Computed values

When LuScB2O6 in R-3 (under uniaxial strain of -0.5% in the [0001] direction) is calculated with DFT-r2SCAN, the strain energy Es is 0.116 meV per atom and the longitudinal stress in uniaxial tension (+) or compression (−) is -0.703 GPa.
When AlBP2 in P-4m2 (-1% isotropic strain within the (001) plane) is calculated with DFT-PBEsol, the softest optical mode frequency at q = 0 (negative if unstable) is 175.7 1/cm, the Tr(κL)/3 at 300 K is 92.42 W/m·K, the phonon thermal conductivity κph in the plane normal to c at 300 K is 98.46 W/m·K, the c-axis component of the lattice thermal conductivity tensor at 300 K is 80.34 W/m·K and the Tr(κL)/3 at 300 K with zero isotopic mass variance is 93.73 W/m·K.
When ordered In0.6Al0.4Sb in Cm is calculated with DFT-r2SCAN, the maximum zone-centre vibrational frequency of the computational cell is 308.1 1/cm.
When Ba4PbO5 in I4 (biaxially strained by +3% in the (001) plane, cell otherwise fixed) is calculated with DFT-r2SCAN (remark: without LO-TO splitting), the highest-frequency Γ mode without LO–TO splitting is 405 1/cm.